Cu2SnCl6 (R3), sheet, 4 layers | r²SCAN+D3(BJ) | theoretical direct band gap 0.844 eV
Cd3Mg2S2Se3 (No. 8) | r²SCAN+SOC | theoretical direct band gap 1.683 eV
(100)-oriented Ba2I2MgS2 surface (No. 139), 5.0 Å slab | r2SCAN meta-GGA | theoretical direct band gap 3.552 eV
silver orthotellurate (Ag6TeO6) (No. 148) | HSE03 | theoretical direct band gap 1.636 eV